crystal & space group & system & theory & result \\
\hline
orthorhombic W2GeSi3 & Cmmm, #65 & under 7.5 GPa pressure & LDA & computed band gap 0.00 eV \\
orthorhombic TaWMo & Fmm2, #42 & uniaxial [100] strain of +3%, laterally clamped & GGA-PBE & DOS within ~0.2 eV of EF 0.514 states/eV per atom; mean Fermi speed 6.959 10⁵ m/s; strain-induced change in total energy 18.46 meV/atom; uniaxial stress σ (positive in tension) 11.50 GPa \\
tetragonal ScTaO4 & I-4m2, #119 & - & LDA & cell length a 3.902 Å; unit-cell parameter c 10.11 Å; mass per unit volume 6.254 g/cc; ⟨dNN⟩ 1.980 Å \\
monoclinic Ge2Sb2Te5 & Cm, #8 & - & PET-OMAD-S (machine-learned potential) & atomic volume 29.8 Å³ per atom \\
Tl2Se & - & sheet & r²SCAN & electron affinity 2.94 eV \\
KCu4S3 & P4/mmm & - & MACE-MPA-0 (machine-learned potential) & E_form -0.42 eV/atom \\
trigonal Cs2HfTiBr6 & P-3m1, #164 & - & r²SCAN & DOS within ~0.2 eV of EF 0.076 states/eV per atom; spin polarisation of the electronic states near the Fermi level -42.58 %; maximum local spin moment 1.498 Bohr magnetons \\
trigonal Mg6Se5Te & P3m1, #156 & - & r²SCAN & Debye temperature from elastic wave velocities 245.0 K \\
PNbS4 & P-6m2 & - & GGA-PBE & DOS within ~0.2 eV of EF 0.612 states/eV per atom \\
tetragonal Fe2PtNi9 & P4/mmm, #123 & - & GGA-PBEsol & DOS within ~0.4 eV of EF 1.016 states/eV per atom; spin polarisation of the electronic states near the Fermi level -49.94 %; maximum local spin moment 2.735 Bohr magnetons \\
tetragonal Sr2HfTiO6 & P4/mmm, #123 & under biaxial strain of +1.5% in the (001) plane & GGA-PBEsol & atomic volume 13.1 Å³ per atom \\
trigonal BaSr2Zr3O9 & P-3m1, #164 & - & GGA-PBE & atomic volume 14.9 Å³ per atom \\